Calculated properties

[HSE06] HfZrZn2 (space group P4/mmm): computed band gap = 0.0 eV